First-principles data

compound  space group  theory  result  experiment
CsCaYF6  F-43m  HSE06  calculated smallest valence-to-conduction band separation at the same k-point 9.26 eV  -
CoO(OH)  Pmn21  PBE0  calculated smallest valence-to-conduction band separation at the same k-point 4.46 eV; mass per unit volume 5.63 g/cm3  CoO(OH) (R-3m): density 4.72 g/cm³